DFT results

* Sn3Hf7O20 in Pc: r2SCANh calculated VBM–CBM gap 4.62 eV
* ZrTc2 in P63/mmc, (10-10) surface: r2SCAN meta-GGA workfunction 3.76 eV
* NiBaP2 in Cmcm: r2SCAN meta-GGA volume 22.1 Å^3/atom
* YTlF6 in Amm2: r2SCAN meta-GGA crystal density 7.08 g cm⁻³
* Au2Cr in C2/m: r2SCAN meta-GGA crystal density 14.75 g cm⁻³, cohesive energy of the solid 3.55 eV/atom, total density of states (TDOS) at EF 0.37 per eV per atom
* cubic MnTlCl3: r2SCAN+U calculated VBM–CBM gap 4.31 eV
* BeMgLaH7 in P1: QSGW minimum direct band gap (QSGW) 5.79 eV
* VTiF6 in R-3: r2SCANh largest local moment 2.13 Bohr magnetons, saturation magnetisation μ_0M_s 0.31 T, lowest energy among non-FM spin configurations, referenced to FM 1 meV per magnetic atom
* KCs2As in F-43m: r2SCAN+rVV10 bulk modulus K 17 GPa
* Co7Mn2Se8 in I-4m2: r2SCAN meta-GGA E_f -0.29 eV/atom
* AuFeF6 in Fm-3m: r2SCAN+U largest local moment 3.94 Bohr magnetons, saturation magnetisation μ_0M_s 0.27 T, lowest energy among non-FM spin configurations, referenced to FM 117 meV per magnetic atom
* CuLiTe in R-3m: rev-vdW-DF2 volume 20.5 Å^3/atom